Computed values

We ran r2SCAN+rVV10 on the reaction B-O-H* + ZrCl4 → B-O-ZrCl3* + HCl (next cycle's ligand exchange; following O-H* + BCl3 → O-BCl2* + HCl and then O-BCl2* + H2O → O-BCl(OH)* + HCl and then O-BCl(OH)* + H2O → O-B(OH)2* + HCl; the grafted B is bonded to one O of the surface) on α-cristobalite SiO2(101) with a single-silanol surface concentration of 4.9 × 10¹⁴ cm⁻² (simulation cell of area 1.63 nm²) and found that its E_HOMO (slab, vs. vacuum, before reaction) is -8.05 eV, its lowest unoccupied orbital energy of the unreacted slab on the vacuum scale is -1.42 eV and its change in outward electric dipole moment per cell on forming the activated complex from the unreacted surface is -0.48 e Å. When the reaction F* + H* → HF(g) (recombinative desorption) at facing atoms of two dimer rows (Ge-F and Ge-H) on otherwise H-terminated Si(001)-(2×1) (simulation cell of area 2.36 nm²) is calculated with r2SCAN+rVV10 (remark: its k-points omit Γ, so the gap may be too wide), the E_HOMO (slab, vs. vacuum, before reaction) is -5.55 eV and the lowest unoccupied orbital energy of the unreacted slab on the vacuum scale is -3.57 eV. We ran r2SCAN+rVV10 on the etch step (*Ge)(*GeH)GeBr2 + HBr(g) → (*Ge)GeBr3 + *GeH2 (HBr breaking the Ge-Ge chain bond; once the site has reacted with 1 HBr) on H/Ge(110) at a coverage of one H on every top-layer Ge atom (in-plane cell area of 1.36 nm²) (remark: its k-points omit Γ, so the gap may be too wide) and found that its HOMO level of the slab before the etch step (E_vac = 0) is -5.39 eV and its slab conduction band minimum (CBM) including surface states, relative to vacuum, before reaction is -3.94 eV. We ran r2SCAN+rVV10 on the etch step Br2(g) → Br (on a further Si) + Br (on a further Si), with the surface's Si-Si parted, and Si-H formed (the first reaction of Br2 near the Si-Si back bond of (*Si)SiBr3; once the site has reacted with 2 HBr) on Si(100)-(2×1), with one H on each dimer atom (1.18 nm² cell) (remark: its k-points omit Γ, so the gap may be too wide) and found that its HOMO level of the slab before the etch step (E_vac = 0) is -5.54 eV and its slab conduction band minimum (CBM) including surface states, relative to vacuum, before reaction is -3.74 eV. When the reaction O-H* + WF6 → O-WF5* + HF (first ligand exchange) on chlorinated α-Al2O3(0001) surface: 5.1 terminal Cl per nm², 5.1 bridging OH per nm² (simulation cell of area 1.37 nm²) is calculated with r2SCAN+rVV10, the E_HOMO (slab, vs. vacuum, before reaction) is -8.76 eV and the lowest unoccupied orbital energy of the unreacted slab on the vacuum scale is -2.81 eV. We ran r2SCAN+rVV10 on the etch step Cl2(g) → Cl (on 1 As) + Cl (on 1 Ga) (Cl2 breaking its Cl-Cl bond) on clean In0.5Ga0.5As(110) surface (in-plane cell area of 1.46 nm²) (remark: its k-points omit Γ, so the gap may be too wide; the alloy is an ordered stand-in) and found that its HOMO level of the slab before the etch step (E_vac = 0) is -5.39 eV and its slab conduction band minimum (CBM) including surface states, relative to vacuum, before reaction is -3.75 eV. When the etch step *Zn + *OH + HF(g) + HF(g) → *Zn-F + HF(g) + H2O(g) (HF turning OH into H2O, with a second HF as the proton's relay) on hydroxylated wurtzite ZnO(10-10), with 3.0 terminal OH, 3.0 bridging OH and 3.0 H2O per nm² (in-plane cell area of 1.34 nm²) is calculated with r2SCAN+rVV10, the HOMO level of the slab before the etch step (E_vac = 0) is -5.85 eV, the slab conduction band minimum (CBM) including surface states, relative to vacuum, before reaction is -4.07 eV, the highest occupied orbital energy ε_HOMO of the slab relative to E_vac (post-step, any volatile product removed) is -6.14 eV and the slab LUMO energy vs. vacuum after reaction, with any gas-phase product removed is -4.36 eV. We ran r2SCAN+rVV10 on the reaction N-SiH2(NMe2)* + NH3 → N-SiH2(NH2)* + HNMe2 (co-reactant's ligand exchange; following N-H* + SiH2(NMe2)2 → N-SiH2(NMe2)* + HNMe2; the grafted Si is bonded to one NH of the surface) on β-Si3N4(0001) terminated with 6.0 NH2 and 6.0 NH groups per nm² (simulation cell of area 1.50 nm²) and found that its E_HOMO (slab, vs. vacuum, before reaction) is -4.37 eV, its lowest unoccupied orbital energy of the unreacted slab on the vacuum scale is -0.58 eV and its change in outward electric dipole moment per cell on forming the activated complex from the unreacted surface is 0.16 e Å.